Calculations on BiNb$_{3}$O$_{10}$ (space group P$\bar{1}$, #2) (element: O) with r²SCAN yield an energy of a vacancy of O in a face of -0.53 eV.
Calculations on Ba$_{2}$O$_{6}$RhTa (space group Fm$\bar{3}$m, #225) with r²SCAN yield a bulk modulus of 178 GPa.
With r²SCAN, we obtain for Al$_{2}$Cu$_{3}$Ga$_{2}$ (space group P4/mmm, #123) a volume of 14 Å³/atom.
Calculations on As$_{2}$CaSi (space group I$\bar{4}$2d, #122) with DD-RSH-CAM with spin-orbit coupling yield a calculated excess of the least direct gap over the band gap by DD-RSH-CAM of 0.55 eV.